DFT results

When Ru2Si (space group P-62m) is calculated with HISS, the electronic density of states near the Fermi level (within about 0.2 eV) is 0.195 states/eV per atom.